Computed values

compound  symmetry  functional  mass density [g/cm3]  E_compound − E_competing phases [meV per atom]  atomisation energy per atom [eV/atom]  total DOS at the Fermi energy [per eV per atom]
rhombohedral In2Sc2N  R-3m  DFT (r2SCAN)  5.83  105  4.58  0.57